DFT results

crystal & space group & case & theory & Poisson's ratio (Hill) & speed of sound (longitudinal, polycrystalline) [km/s] & shear sound speed (polycrystalline) [km/s] & Debye temperature Θ_D from the average sound velocity [K] & expt. \\
\hline
As & Pm-3m & - & DFT-LDA & 0.292 & 4.778 & 2.589 & 321.3 & As (rhombohedral, R-3m): Debye temperature = 275 K (298 K, calorimetric) \\
Cd3 Hg1 S4 & #215 & same cell size and shape as Cd₃HgSe₄ & DFT (PBEsol) & 0.247 & 3.436 & 1.992 & 216.1 & - \\